Simulation summary

double perovskite Ca2CoWO6, (001) facet, a half-occupied layer of Ca2O2 termination above 2 O, from the bulk band edges by HSE06 => IP 4.4 eV
InGaZnO4 (P2/m), silicon dopant on a gallium site, an ordered alloy by HSE06 => μ_spin(q = +1) 0 Bohr magnetons
Sr2(CN2)Cl2 (C2/m), cobalt dopant on a strontium site by HSE06 (remark: further charges may be stable) => (0/1+) donor level above the valence band 0.15 eV, (0/1+) donor level below the conduction band 5.32 eV, (1-/0) acceptor level above the valence band 3.51 eV, (1-/0) acceptor level below the conduction band 1.95 eV
RbSb2Po4 (P-1) by r²SCAN+rVV10 => shortest Sb–Po bond length 2.92 angstrom, shortest Rb–Po bond length 3.72 angstrom
hexagonal CdSe, titanium dopant on a cadmium site, in the growth that favours it most by r²SCAN+rVV10 with HSE06 band edges => defect formation energy ΔHD,q (q = +2, EF = EV) -1.11 eV, defect formation energy ΔHD,q (q = +1, EF = EV) -0.35 eV, defect formation energy ΔHD,q (q = 0, EF = EV) 1.14 eV
Ca4Ta2O9 (P21/c), fluorine dopant on an oxygen site, site 4e at 0.2 0.7 0.63 by r²SCAN with HSE06 band edges (remark: further charges may be stable) => number of unpaired electrons in the +1 charge state 0.00, number of unpaired electrons in the 0 charge state 1
stannite Cu2ZnSnS4, antimony dopant on a tin site by r²SCAN with HSE06 band edges => (0/1+) donor level above the valence band 0.61 eV, (0/1+) donor level below the conduction band 0.55 eV, (1-/0) acceptor level above the valence band 1.13 eV, (1-/0) acceptor level below the conduction band 0.03 eV
EuAl3(BO3)4 (C2), (100) facet, O termination above a half-occupied layer of O, AlB, a half-occupied layer of O and O, from the bulk band edges by HSE06 => IP 8.1 eV
CuBSeS (Cc), (010) facet, Se termination above Cu by r2SCAN => energy of the lowest unoccupied surface state below the CBM 0.50 eV, average surface stress (fxx + fyy)/2 (positive in tension) 1.5 N/m
beta-Ga2O3 (C2/m), lithium dopant on a gallium site next to an aluminum dopant on a gallium site by HSE06 (remark: shallow levels aren't counted) => highest thermodynamically stable charge state 1 e, lowest stable net charge -2 e
luzonite Ga3AlAs4 (P-43m), O on As's site by r²SCAN with HSE06 band edges (remark: further charges may be stable) => (1-/1+) transition level above the valence band 1.09 eV, (1-/1+) transition level below the conduction band 0.57 eV
Li3BS3 (Pnma), vacancy on the sulfur sublattice, site 4c at 0.3 0.25 0.16 by r²SCAN with HSE06 band edges => (1+/2+) double donor level above the valence band 1.72 eV, (1+/2+) double donor level below the conduction band 2.42 eV, (0/1+) donor level above the valence band 1.88 eV, (0/1+) donor level below the conduction band 2.26 eV
wurtzite AlN (P63mc), Ca on Al's site next to Hf on Al's site by PBE0 => Eb for (Ca_{Al}-Hf_{Al})•• formed from Ca_{Al}• + Hf_{Al}• (isolated defects minus complex) -0.09 eV, Eb for (Ca_{Al}-Hf_{Al})• formed from Ca_{Al}× + Hf_{Al}• (isolated defects minus complex) 0.21 eV, Eb for (Ca_{Al}-Hf_{Al})× formed from Ca_{Al}′ + Hf_{Al}• (isolated defects minus complex) 0.61 eV, Eb for (Ca_{Al}-Hf_{Al})′ formed from Ca_{Al}′ + Hf_{Al}× (isolated defects minus complex) 0.21 eV
Lu5Ru2O12 (C2/m), (11-2) facet, O termination above RuO4 by r2SCAN => perpendicular relaxation of the outermost oxygen atoms away from the slab's central plane 0.00 angstrom
Ag3P11 (Cm), selenium dopant on a phosphorus site, site 2a at 0.81 0 0.04 by r²SCAN with HSE06 band edges => full width at half maximum of the emission band at 300 K for hole capture at charge 0 0.37 eV
SrPd2Sb2 (P4/nmm), (001) surface, ending in half a plane of Sr over Sb by r2SCAN => workfunction 2.3 eV
CdZn3Se4 (P-4m2), interstitial Zn by r²SCAN+rVV10 with HSE06 band edges (remark: further charges may be stable) => (0/2+) transition level above the valence band 1.74 eV, (0/2+) transition level below the conduction band 0.37 eV
Ag2InAlTe4 (I-4), tin dopant on an indium site, in the growth that favours it most by r²SCAN+rVV10 with HSE06 band edges => formation energy with the Fermi level at midgap 0.69 eV
Sr2CuF6 (Cmce), (001) surface, ending in half a plane of F over 2 F and Sr2Cu by r2SCAN => specific surface energy 0.7 J/m2
CdZnSe2 (P3m1), aluminum dopant on a zinc site by r²SCAN+rVV10 with HSE06 band edges => (0/1+) donor level above the valence band 1.74 eV, (0/1+) donor level below the conduction band 0.02 eV
Sr4Bi2O (I4/mmm), vacancy on the oxygen sublattice by DD-RSH-CAM (remark: further charges may be stable; By its imaginary polar vibration the perfect crystal would distort at 0 K, and these numbers are for the undistorted form) => (1+/2+) double donor level above the valence band 0.03 eV, (1+/2+) double donor level below the conduction band 1.49 eV, (0/1+) donor level above the valence band 1.23 eV, (0/1+) donor level below the conduction band 0.29 eV
Co2Al5 (P63/mmc), (0001) facet, Al termination above 3 Al by r2SCAN => workfunction 4.0 eV
Ca3Al2O6 (I4/mmm), (101) facet, AlO termination above O by r2SCAN => perpendicular relaxation of the outermost aluminum atoms away from the slab's central plane -0.15 angstrom, perpendicular relaxation of the outermost oxygen atoms away from the slab's central plane 0.16 angstrom
CuFeO(PO4) (Pnma), Cu and Fe on each other's sites, charge: 0 by r²SCAN+U => formation energy of a close antisite pair 0.90 eV
CaPbO3 (Pnma), (001) facet, 2 O termination above O, from the bulk band edges by HSE06 => IP 6.7 eV
Na2VO(P2O7) (P21/c), (010) surface, ending in Na over O and O, from the bulk band edges by r²SCAN+U => electron affinity χ 3.1 eV
KMgAsO4·6H2O (Pmn21) by r²SCAN+rVV10 => interlayer binding energy without relaxation of the isolated layer 192.3 meV/Å^2, center-to-center distance between adjacent layers in the bulk 6.21 angstrom, shortest interlayer contact distance d_min 1.60 angstrom
Sc3AsTe (P21/m), (001) surface, ending in Sc over Te by r2SCAN => specific surface energy 0.8 J/m2
TaPt2 (Cmcm), (110) surface, ending in Pt over Ta by r2SCAN => specific surface energy 2.3 J/m2
Ca2CuFeO3Se (P4/nmm), (001) facet, a half-occupied layer of Cu termination above Se by r2SCAN => specific surface energy 0.9 J/m2
EuAuAs (P63/mmc), (10-10) surface, ending in half a plane of Eu over AuAs by r2SCAN => magnetic moment within the atomic spheres of the uppermost Eu atoms 6.86 Bohr magnetons
Th(C2O4)2·2H2O (C2/c), (011) facet, 4 O termination above O, from the bulk band edges by r²SCAN+rVV10 => electron affinity χ 3.8 eV